Calculated properties

A surface Ta atom (bonded to 10 Ta, and to Si and Cl of the adsorbate; 0.1 Å above the adsorbate-free surface's top heavy atom; Ta-Ta 2.78 to 3.52 Å, Ta-adsorbate Si 2.47 Å, Ta-adsorbate Cl 2.55 Å; one of 2 alike) beside reacted SiCl4 (split into ClSi (on Ta) and 3 × Cl (on Ta)) on bare Ta(110) (coverage 0.81 per nm²) was studied in PBEsol ΔSCF on r2SCAN+rVV10 geometries (remark: its lab check passed, but had no case like this; other products may be lower), where its Ta 4f7/2 binding energy (referenced to the Fermi level, calibrated to one measured line) equals 21.86 eV and its Ta 4f7/2 CLS relative to the substrate component equals 0.29 eV.
Within r2SCAN ΔSCF on r2SCAN+rVV10 geometries, a Ta atom (in C10H31N5Ta; bonded to 5 N, and to O of the surface) of reacted Ta(NMe2)5 (turned into C10H31N5Ta (with H from the slab, on O)) on hydroxylated monoclinic ZrO2(-111), with 4.5 bridging OH per nm² (coverage 0.75 per nm²) (remark: its lab check passed, but had no case like this; its calibration, in a metal, may not carry over; other products may be lower; less sure for a transition metal in a compound) is found to have a Ta 4f7/2 binding energy (referenced to the vacuum level of the adsorbate-free surface, calibrated to one measured line) of 29.51 eV.